DFT results

Q: What does PBEsol give for Sc10Zr5Ru10Ag9Ga (I4)?
A: The ΔE_f is -0.5 eV/atom.

Q: What does r2SCAN give for MgAl3SnN5 (P21)?
A: The bulk modulus B_0 is 177 GPa.

Q: What does r2SCAN give for the Mg12Zn3GeSe16(321) surface (I-43m) (remark: perhaps lowered by a distortion)?
A: The surface energy γ is 0.6 J/m^2.

Task: estimate the r2SCAN+U result for Ca3Ti5O12 (R-3c).
Answer: density 3.67 g/cc and E_hull (compound itself excluded from the hull) 9 meV per atom

Q: What does r2SCAN give for Pd6PtGeTe2 (I4mm)?
A: The total magnetic moment per atom is 0.0 Bohr magnetons per atom.

Task: estimate the r2SCAN+rVV10 result for CoCuZn2Sb2 (I-42d).
Answer: total magnetic moment per atom 0.0 Bohr magnetons per atom

Task: estimate the r2SCAN+rVV10 result for Li5Ag3Sn4O12 (C2/m).
Answer: average volume per atom 12 Å³ per atom

Task: estimate the r2SCAN result for the TiMo2B4(110) surface (Immm).
Answer: surface energy γ 2.8 J/m^2

Q: What does r2SCAN+rVV10 give for BaHfSe3 (Pnma)?
A: The ΔE_f is -1.9 eV/atom.

Q: What does r2SCAN+rVV10 give for In3OTe (Pm-3m)?
A: The bulk modulus B_0 is 50 GPa.

Task: estimate the r2SCAN result for Ba7AgAl17Se32 (P1).
Answer: total magnetic moment per atom 0.0 Bohr magnetons per atom

Q: What does B3LYP give for Au17GaAl18S36 (P-6m2)?
A: The total magnetic moment per atom is 0.0 Bohr magnetons per atom.

Task: estimate the r2SCAN result for Ni27Bi15S16 (P1).
Answer: bulk modulus B_0 70 GPa

Task: estimate the r2SCAN result for BaNbF6 (R-3) (remark: the magnetic order is undecided).
Answer: total magnetic moment per atom 0.1 Bohr magnetons per atom

Task: estimate the r2SCAN result for the Sr2Gd5Sb3Te4(001) surface (I4/mmm).
Answer: work function 2.2 eV

Task: estimate the r2SCAN result for Na2CaMg(PO4)2 (P21/c).
Answer: density 3.16 g/cc, E_hull (compound itself excluded from the hull) -5 meV per atom and crystal binding energy relative to isolated atoms 5.32 eV/atom
Experiment gives Na2CaMg(PO4)2 (P21/c) a density of 3.1 g/cm³ (brianite, synthetic).

Task: estimate the r2SCAN result for KSrTiTaN4 (P4/nmm).
Answer: ΔE_f -1.3 eV/atom

Q: What does r2SCAN give for LaNi2Ir3 (Amm2)?
A: The bulk modulus B_0 is 206 GPa.

Q: What does r2SCAN give for CaScHf3N5 (C2/m)?
A: The shear modulus is 169 GPa and the modulus of elasticity is 404 GPa.

Task: estimate the HSE06 result for LaYB2O6 (P-1).
Answer: computed band gap 6.8 eV

Q: What does r2SCAN give for Na2Mo4O13 (P-1)?
A: The bulk modulus B_0 is 51 GPa.

Task: estimate the r2SCAN result for Cs2PbHf2O6 (P21) (remark: with most of the surface rearranged).
Answer: percentage area of the main crystallographic form in the equilibrium habit 31 %

Task: estimate the r2SCAN result for the Sr2ThSi4O12(111) surface (P4/nbm).
Answer: surface energy γ 1.4 J/m^2

Q: What does HSE06 give for Cu4GeS4 (P21/c)?
A: The computed band gap is 1.4 eV.